DFT results

Zr diffusing through the bulk of bcc Mo by PBEsol (remark: the same calculation in r2SCAN missed its lab check) => Qd, including any defect formation 4.17 eV
Ta diffusion along the (11-21)[1-100] symmetric tilt grain boundary in hcp Ru by RPBE (remark: the same calculation in r2SCAN missed its lab check) => activation energy Q for diffusion parallel to [11̄00], incl. any defect formation 3.04 eV, activation energy Q for diffusion parallel to [112̄6̄], incl. any defect formation 3.04 eV, activation energy difference relative to bulk diffusion, along the easiest direction -1.70 eV, activation energy in the easiest direction minus the bulk value, plus the segregation energy -2.01 eV
diffusion of S along the Σ11 (113)[11̄0] symmetric tilt GB in fcc Ir by r2SCAN (remark: this method missed its lab check) => activation energy Q for diffusion parallel to [11̄0], incl. any defect formation 2.38 eV, activation energy Q for diffusion parallel to [332̄], incl. any defect formation 3.08 eV, activation energy difference relative to bulk diffusion, along the easiest direction -0.33 eV, activation energy in the easiest direction minus the bulk value, plus the segregation energy -1.23 eV
diffusion of O along the fcc Au Σ5 (210)[001] symmetric tilt GB by RPBE (remark: the same calculation in r2SCAN missed its lab check) => activation energy Q for diffusion parallel to [001], incl. any defect formation 0.26 eV, activation energy Q for diffusion parallel to [12̄0], incl. any defect formation 0.34 eV, activation energy difference relative to bulk diffusion, along the easiest direction -0.30 eV, activation energy in the easiest direction minus the bulk value, plus the segregation energy -0.75 eV
O diffusing through the bulk of bcc Nb by RPBE (remark: the same calculation in r2SCAN missed its lab check) => Qd, including any defect formation 0.93 eV
lattice diffusion of Te in fcc Ag by PBEsol (remark: the same calculation in r2SCAN missed its lab check) => Qd, including any defect formation 1.45 eV
interfacial diffusion of O at the Ir(111)/α-Al₂O₃(0001) coincidence interface with Al termination, coincidence-site match of 3:1 surface cells, θ = 30°, Al₂O₃ strain -1.1%, -1.1% by RPBE (remark: the same calculation in r2SCAN missed its lab check; an idealized interface; the cell's two interfaces act on each other across the thin layer) => activation energy Q for diffusion parallel to [1̄01], incl. any defect formation 0.92 eV, activation energy Q for diffusion parallel to [12̄1], incl. any defect formation 0.92 eV, activation energy difference relative to bulk diffusion, along the easiest direction -1.71 eV, activation energy in the easiest direction minus the bulk value, plus the segregation energy -3.40 eV
Cu diffusion along the coincidence interface of Rh(111) with Si-terminated 3C-SiC(111), matched at 4:3 surface cells, rotated by 30°, SiC strained by 0.7% and 0.7% by RPBE (remark: the same calculation in r2SCAN missed its lab check; an idealized interface) => activation energy Q for diffusion parallel to [1̄01], incl. any defect formation 2.81 eV, activation energy Q for diffusion parallel to [12̄1], incl. any defect formation 2.81 eV